| compound | system | theory | remark | result |
|---|---|---|---|---|
| elementary step CH3CH(CH3)OH(ads) → CH3CH(CH2)OH(ads) + H(ads) on Mo(110) at a toluene precoverage of 1.1 nm⁻² | 1.75 nm² of surface per periodic cell | rev-vdW-DF2 | this method missed its lab check on clean surfaces' barriers | E_TS − E_IS, with the adsorbed reactant as initial state 0.76 eV |
| TiBr4* dissociation to TiBr3* + Br* over H-precovered (17.6 nm⁻²), Si-terminated C54-TiSi2(111) | 1.36 nm² of surface per periodic cell | harmonic transition-state theory on RPBE//rev-vdW-DF2 | the layer has a lower arrangement that the search missed; the surface itself rearranges; the search may have missed a lower arrangement of the layer; may include a further rebuilding of the surface; may be too fast, as any rise to the separated fragments isn't counted | log10 of the reactive sticking coefficient at 300 °C, neglecting site blocking by the layer -18.2 |